Computed values

At the DFT (PBE) level, Pt₄Zn₃Sn₃ (P2/m) (fixed Pt₄Zn₃Ge₃ cell) shows a density of states within about 0.2 eV of the Fermi level of 0.242 states/eV per atom. According to MACE-MPA-0+D3(BJ) (machine-learned potential), ScNbO₄ (P4̄m2) has a volume of 10.6 Å³/atom. At the r2SCAN meta-GGA level, Sc₄AlN₅ (Immm) shows a bulk modulus of 220 GPa. According to DFT (PBEsol), In₃Ga₃PAs₅ (Pmm2) (ε = +1.5% along [001], all other strain components zero) has an energy relative to the unstrained cell of 1.571 meV/atom and a uniaxial stress, positive in tension of 1.419 GPa.